Calculations on a V_Hg^0 center (site 3 of 7) in Hg7SeTe6 (#8) (42-atom cell, from the pure elements) with HSE06 (remark: doubtful: it includes the strain energy of another functional's geometry) yield a defect formation energy of 2.18 eV. Calculations on K2NaP (P63mc) with PBEsol yield a highest zone-centre vibration of the computed cell of 210.9 cm⁻¹.